Simulation summary

HSE06 ΔSCF on r2SCAN+rVV10 geometries predicts that a surface Sn atom (bonded to 5 O, and to N of the adsorbate; 1.9 Å below the adsorbate-free surface's top heavy atom) beside the adsorbed product of the step OH* + N2H4 → NHNH2* + H2O on hydroxylated rutile SnO2(110) with 4.7 terminal and 4.7 bridging OH per nm² (coverage 0.78 per nm²) (remark: its lab check passed, but had no case like this; the product may have lower forms) has a ΔBE(Sn 3d5/2) vs. the substrate peak of -0.07 eV.
r2SCAN ΔSCF on r2SCAN+rVV10 geometries gives a Sn atom (in C8H25N4Sn; bonded to 4 N, and to 2 O of the surface) of reacted Sn(NMe2)4 (turned into C8H25N4Sn (with H from the slab, on Hf and O)) on hydroxylated m-HfO2(001) at a bridging OH coverage of 7.6 nm⁻² (coverage 0.95 per nm²) (remark: not checked against measurements; other products may be lower) a Sn 3d5/2 BE shift referenced to Sn bonded to 4 N in the free tetrakis(dimethylamino)tin molecule of 0.15 eV, an initial-state part of the Sn 3d5/2 shift (relative to Sn bonded to 4 N in gaseous Sn(NMe2)4) of 1.15 eV and a final-state (screening) part of the Sn 3d5/2 shift (relative to Sn bonded to 4 N in gaseous Sn(NMe2)4) of -1.00 eV.